a-InGaO (In:Ga = 2:1), O atom (neighbours In at 2.06 Å (which has 3 O), In at 2.08 Å (5 O), In at 2.11 Å (5 O); 4.18 Å from the defect) at an O vacancy holding one H (charge 0; as H on metal; the missing O was bonded to 2 In and 1 Ga; nearest metals Ga at 1.9 Å, In at 2.2 Å, In at 2.3 Å, In at 3.4 Å and In at 3.5 Å) by HSE06 on r2SCAN geometries (remark: a learned potential made the glass; this form is never the stable one in HSE06) => site-projected s spin magnetisation (PAW sphere) 0.007 electrons, p-projected spin density integrated over the atomic PAW sphere 0.081 electrons